Calculated properties

According to r²SCAN, a Cd atom occupying a Ga lattice site (Cd_Ga) (site 4 of 5) in Ga5AlNP5 (space group Pm) (site fraction 1/10) has a lattice parameter a of 5.320 Å, a b-axis length of 3.716 Å, a lattice constant c of 11.47 Å, an average of the 4 shortest interatomic distances from the doping site of 2.516 Å and a change in average atomic volume of 1.493 %.
According to r²SCAN, a P atom occupying a N lattice site (P_N) in Zn2GeSiN4 (space group I-42m) (site fraction 1/16) has a lattice parameter a of 4.372 Å, a lattice constant c of 9.336 Å, an average of the 4 shortest interatomic distances from the doping site of 2.171 Å and a change in average atomic volume of 4.141 %.
At the r²SCAN level, Ti4Ga3 (space group Cmmm) shows a lattice parameter a of 5.093 Å, a b-axis length of 8.813 Å, a lattice constant c of 4.856 Å, a mass per unit volume of 6.105 g/cm³, an average nearest-neighbor distance of 2.547 Å and an average distance d_avg from Ga to the 12 nearest atoms of 2.747 Å.
At the r²SCAN level, a Tl atom occupying a Sn lattice site (Tl_Sn) in ScCuSnSe2Te (space group Cmcm) (site fraction 1/6) shows a lattice parameter a of 3.931 Å, a b-axis length of 14.05 Å, a lattice constant c of 10.70 Å, an average of the 8 shortest interatomic distances from the doping site of 3.275 Å and a change in average atomic volume of 2.376 %.
According to r²SCAN, YScZn6 (space group P4/mmm) has a lattice parameter a of 4.528 Å and a lattice constant c of 6.503 Å.
At the r²SCAN level, Y3Ir2Pd (space group C2/m) shows a lattice parameter a of 4.919 Å, a b-axis length of 14.75 Å and a lattice constant c of 3.367 Å.
According to r²SCAN, a Ga atom occupying an Al lattice site (Ga_Al) in CaCu2Al2 (space group I4/mmm) (site fraction 1/10) has a lattice parameter a of 4.075 Å, a lattice constant c of 10.63 Å, an average of the 4 shortest interatomic distances from the doping site of 2.486 Å and a change in average atomic volume of -0.180 %.
At the r²SCAN level, a Si atom occupying a Sb lattice site (Si_Sb) (site 2 of 2) in La4Sb3Bi (space group I4/mmm) (site fraction 1/12) shows a lattice parameter a of 6.571 Å, a lattice constant c of 13.14 Å, an average of the 6 shortest interatomic distances from the doping site of 3.194 Å and a change in average atomic volume of -0.799 %.
At the r²SCAN+rVV10 level, a Co atom occupying a S lattice site (Co_S) in GaS (gallium(II) sulfide) (space group R-3m) (site fraction 1/14) shows a lattice parameter a of 3.577 Å, a lattice constant c of 22.17 Å, an average of the 3 shortest interatomic distances from the doping site of 2.465 Å and a change in average atomic volume of -5.264 %.
At the r²SCAN level, a Ge atom occupying a Sb lattice site (Ge_Sb) (4-fold site) in BaPdAgSb2 (space group Cmme) (site fraction 1/12) shows a lattice parameter a of 6.750 Å, a b-axis length of 6.772 Å, a lattice constant c of 11.13 Å, an average of the 4 shortest interatomic distances from the doping site of 2.607 Å and a change in average atomic volume of -1.168 %.
At the GGA-PBEsol level, inverse trirutile WV2O6 shows a lattice parameter a of 4.634 Å, a lattice constant c of 8.581 Å, a mass per unit volume of 6.880 g/cm³, an average nearest-neighbor distance of 1.940 Å and a shortest interatomic contact of 1.939 Å. As measured, WV2O6 (P42/mnm) has a = 4.629, c = 8.912 Å (trirutile, X-ray powder diffraction) and a density of 6.64 g/cm³ (trirutile, powder, X-ray density).
At the r²SCAN level, Ge substituting for Ga (site 1 of 2) in In5Ga2As7 (space group Cm) (1 in 6) shows a lattice parameter a of 7.360 Å, a b-axis length of 4.251 Å, a lattice constant c of 24.33 Å, an average of the 4 shortest interatomic distances from the doping site of 2.569 Å and a change in average atomic volume of 0.729 %.
At the r²SCAN level, a Nb atom occupying a Ta lattice site (Nb_Ta) in ScTaRuFe (space group F-43m) (site fraction 1/8) shows a lattice parameter a of 6.235 Å, an average of the 8 shortest interatomic distances from the doping site of 2.705 Å and a change in average atomic volume of 0.042 %.
According to r²SCAN, NiCuTe4 (space group P2/m) has a lattice parameter a of 5.271 Å, a b-axis length of 3.912 Å, a lattice constant c of 6.977 Å, a mass per unit volume of 7.304 g/cm³, an average nearest-neighbor distance of 2.596 Å and an average distance d_avg from Cu to the 6 nearest atoms of 2.712 Å.
According to r²SCAN, Sb substituting for In (next to 2 P and 2 Te) in AgIn3P2Te2 (space group P-4m2) (1 in 12) has a lattice parameter a of 4.344 Å, a lattice constant c of 12.73 Å, an average of the 4 shortest interatomic distances from the doping site of 2.844 Å and a change in average atomic volume of 1.327 %.
According to r²SCAN, TiNb2Si6 (space group C222) has a lattice parameter a of 4.759 Å, a b-axis length of 8.280 Å and a lattice constant c of 6.567 Å.
At the r²SCAN level, PdAu6Cu (space group P4/mmm) shows a lattice parameter a of 4.048 Å and a lattice constant c of 8.045 Å.
According to r²SCAN+D3(BJ), a P atom occupying a S lattice site (P_S) (site 2 of 6) in ordered WS1.5Te0.5 (space group P3m1) (site fraction 1/18) has a lattice parameter a of 3.262 Å, a lattice constant c of 25.27 Å, an average of the 3 shortest interatomic distances from the doping site of 2.430 Å and a change in average atomic volume of -0.865 %.
According to HSE, ZrSnO4 (space group I-4m2) has a lattice parameter a of 3.961 Å, a lattice constant c of 10.71 Å, a mass per unit volume of 5.415 g/cm³, an average nearest-neighbor distance of 2.055 Å and an average distance d_avg from Sn to the 6 nearest atoms of 2.063 Å.
According to r²SCAN, a Pd atom occupying a Cu lattice site (Pd_Cu) (site 2 of 4) in Y3Cu8Ga (space group Cm) (site fraction 1/24) has a lattice parameter a of 8.843 Å, a b-axis length of 5.103 Å, a lattice constant c of 8.960 Å, an average of the 6 shortest interatomic distances from the doping site of 2.656 Å and a change in average atomic volume of 0.460 %.
According to GGA-PBEsol, Na substituting for Sr in Sr2Zn7Al (space group C222) (1 in 6) has a lattice parameter a of 5.976 Å, a b-axis length of 6.039 Å, a lattice constant c of 10.76 Å, an average of the 16 shortest interatomic distances from the doping site of 3.329 Å and a change in average atomic volume of -1.015 %.
According to r²SCAN, Sc4AgAl3 (space group Pmmm) has a lattice parameter a of 3.403 Å, a b-axis length of 4.784 Å and a lattice constant c of 9.588 Å.
According to GGA-PBEsol, La substituting for Y in YSnF7 (space group P21) (1 in 4) has a lattice parameter a of 6.005 Å, a b-axis length of 5.801 Å, a lattice constant c of 8.230 Å, an average of the 8 shortest interatomic distances from the doping site of 2.374 Å and a change in average atomic volume of 3.135 %.
According to r²SCAN, Ru4Ir (space group R-3m) has a lattice parameter a of 2.683 Å, a lattice constant c of 32.92 Å, a mass per unit volume of 14.48 g/cm³, an average nearest-neighbor distance of 2.661 Å and a shortest interatomic contact of 2.656 Å.